Computed values

compound	case	theory	remark	result
a bilayer of GaSe-type GaInTe2 (Te-In-Ga-Te from the bottom) on GaSe-type GaInTe2 (Te-Ga-In-Te from the bottom) with its upper layer shifted 1/6 of the cell's long diagonal from AbbA AbbA stacking	sites lettered from the bottom, anions in capitals, AbbA BccB is at 1/3	r2SCAN+rVV10	not checked against measurements	energy relative to AbbA BccB stacking 54.75 meV per unit cell; interlayer spacing between the facing atomic planes 3.901 Å; electrostatic potential step (vacuum above minus below) -3.7 mV
parallel bilayer of GaSe-type InTe midway between AbbA BccB and AbbA CaaC stacking	stacking sequence read from the bottom up, capital letters denote anions	optB86b-vdW	not checked against measurements; sensitive to the choice of valence shells	energy relative to AbbA BccB stacking 25.51 meV per unit cell; interlayer spacing between the facing atomic planes 3.399 Å
bilayer of GaSe-type Ga2SeTe (Se-Ga-Ga-Te from the bottom) on GaSe-type Ga2SeTe (Te-Ga-Ga-Se from the bottom) midway between AbbA BccB and AbbA CaaC stacking	stacking sequence read from the bottom up, capital letters denote anions	rev-vdW-DF2	not checked against measurements; sensitive to the choice of valence shells	energy relative to AbbA BccB stacking 18.39 meV per unit cell; interlayer spacing between the facing atomic planes 3.276 Å
bilayer of GaSe-type Ga2SSe (Se-Ga-Ga-S from the bottom) on GaSe in AbbA AbbA stacking	atomic planes listed from the bottom, A/B/C for anions, layers strained to share one in-plane unit cell	rev-vdW-DF2	not checked against measurements; sensitive to the choice of valence shells	energy relative to AbbA BccB stacking 64.13 meV per unit cell; interlayer spacing between the facing atomic planes 3.860 Å
a bilayer of GaSe-type In2SSe (S-In-In-Se from the bottom) midway between AbbA BccB and AbbA CaaC stacking	sites lettered from the bottom, anions in capitals	r2SCAN+rVV10	not checked against measurements	energy relative to AbbA BccB stacking 19.40 meV per unit cell; interlayer spacing between the facing atomic planes 3.208 Å; electrostatic potential step (vacuum above minus below) 329.3 mV